Calculated properties

unsupported (100) nanosheet comprising 6 cationic layers of orthorhombic Pca21-Hf0.5Zr0.5O2, polar axis c, Hf and Zr in alternate planes, 1×2 cell, bare, doped with 1 La for Hf and 1 F for O per 51 Å² cell, dopants in the middle layers by one-shot HSE06 on r²SCAN+rVV10 orbitals and geometries (remark: not checked against measurements; the k-mesh can miss a band edge) → ionization energy of the face with the higher pre-doping vacuum level 8.26 eV, E_vac − E_VBM at the face with the lower vacuum level before doping 8.41 eV, EA on the side with the higher vacuum level before dopant incorporation 2.88 eV, χ, face with the lower vacuum level pre-doping 3.04 eV, calculated band gap Eg (counting any surface states) 5.38 eV
a free-standing (001) film of 6 cation layers cut from antipolar orthorhombic (Pbca) ZrO2, indexed on a 10.1 × 5.3 × 5.1 Å cell, bare, doped with 1 Sr for Zr and 1 O vacancy per 53 Å² cell, dopants in the second cation layer by one-shot HSE06 on r²SCAN+rVV10 orbitals and geometries (remark: not checked against measurements; includes a lasting rearrangement of the host; the k-mesh can miss a band edge) → IE (dopant-side face) 9.07 eV, E_vac − E_VBM at the far surface 7.12 eV, electron affinity of the surface near the dopants 4.63 eV, far-side electron affinity 2.68 eV, calculated band gap Eg (counting any surface states) 4.44 eV
free-standing (-111) slab of monoclinic (P21/c) Hf0.5Zr0.5O2 with 6 cation layers, Hf and Zr in alternate planes, bare, doped with 2 Nd for Hf and 1 O vacancy per 44 Å² cell, dopants in the middle layers by one-shot HSE06 on r²SCAN+rVV10 orbitals and geometries (remark: not checked against measurements; the k-mesh can miss a band edge; 4f levels left out) → ionization energy of the surface with the higher vacuum level 7.56 eV, ionisation energy I measured to the lower of the slab's two vacuum levels 7.18 eV, EEA on the high-vacuum-level side of the film 2.91 eV, χ (surface with lower E_vac) 2.53 eV, calculated band gap Eg (counting any surface states) 4.65 eV
free-standing (-111) slab of monoclinic (P21/c) Hf0.5Zr0.5O2 with 6 cation layers, Hf and Zr in alternate planes, bare, doped with 1 Y for Hf and 1 interstitial H per 44 Å² cell, dopants in the middle layers by one-shot HSE06 on r²SCAN+rVV10 orbitals and geometries (remark: not checked against measurements; the k-mesh can miss a band edge) → ionization energy of the surface with the higher vacuum level 7.62 eV, ionisation energy I measured to the lower of the slab's two vacuum levels 7.46 eV, EEA on the high-vacuum-level side of the film 2.45 eV, χ (surface with lower E_vac) 2.29 eV, calculated band gap Eg (counting any surface states) 5.17 eV
isolated TiO2(110) slab of 12 cation layers cleaved from bulk anatase (I41/amd), with 3 H2O taken up on each face per 25 Å² cell by HSE06 on r²SCAN+rVV10 geometries (remark: this method missed its lab check; some molecules are loosely bound and turn easily; sensitive to the arrangement of H; the k-mesh can miss a band edge) → depth of the bulk valence band maximum below the higher of the two surface vacuum levels 6.96 eV, IE from the bulk valence band edge (lower-E_vac face) 6.89 eV
free-standing wurtzite (P6_3mc) ZnO(0001) slab with 10 cation layers, 2×2 cell, with 2 × (OH⁻ added on the positive face and H⁺ added on the negative face) per 36 Å² cell by one-shot HSE06 on r²SCAN+rVV10 orbitals and geometries (remark: this method missed its lab check; sensitive to the arrangement of H; the k-mesh can miss a band edge) → IE from the bulk valence band edge (P⁺ face) 5.61 eV, IE from the bulk valence band edge (P⁻ face) 5.68 eV
free-standing (001) slab of monoclinic (P21/c) HfO2 with 6 cation layers, 2×1 cell, bare, doped with 2 Lu for Hf and 1 O vacancy per 53 Å² cell, dopants in the middle layers by r²SCAN+rVV10 (remark: not checked against measurements; the k-mesh can miss a band edge; 4f levels left out) → ionization energy of the surface with the higher vacuum level 7.41 eV, ionisation energy I measured to the lower of the slab's two vacuum levels 7.22 eV, EEA on the high-vacuum-level side of the film 3.77 eV, χ (surface with lower E_vac) 3.58 eV, calculated band gap Eg (counting any surface states) 3.64 eV
unsupported (100) nanosheet comprising 6 cationic layers of orthorhombic Pca21-HfO2, polar axis c, 1×2 cell, bare, doped with 1 Ce for Hf per 51 Å² cell, dopants in the outermost cation layer by r²SCAN+rVV10 (remark: not checked against measurements; includes a lasting rearrangement of the host; the k-mesh can miss a band edge) → IE (dopant-side face) 7.28 eV, E_vac − E_VBM at the far surface 7.67 eV, electron affinity of the surface near the dopants 5.38 eV, far-side electron affinity 5.77 eV, calculated band gap Eg (counting any surface states) 1.90 eV